PET-OMat-S (machine-learned potential) gives TiWAs₂ [Imm2] (-0.5% biaxial strain in the (010) plane) (remark: without LO-TO splitting) a highest-frequency Γ mode without LO–TO splitting of 326 cm-1.
DFT-PBEsol predicts that Sn₂SSe [R3̄m] (-0.5% biaxial strain in the (11-20) plane) (remark: without LO-TO splitting) has a highest-frequency Γ mode without LO–TO splitting of 183 cm-1.
GFN1-xTB (tight binding) gives a sheet of NbSSe (+1.5% biaxial strain in its plane) (remark: without LO-TO splitting) a highest-frequency Γ mode without LO–TO splitting of 312 cm-1.
SevenNet-0 (machine-learned potential) gives YAl₂Si₂ [P3̄m1] (at 6 GPa) (remark: without LO-TO splitting) a highest-frequency Γ mode without LO–TO splitting of 377 cm-1.